First-principles data

* amorphous InGaZnO4 of low density (4.75 g/cm³), O atom (bonded to 1 In and 2 Ga at 1.84 to 2.08 Å), defect-free, quenched sample 6: DFT (r2SCAN) (remark: such values missed their lab check; a learned potential made the glass) ¹⁷O quadrupolar coupling constant C_Q 5.72 MHz, quadrupole asymmetry parameter η 0.78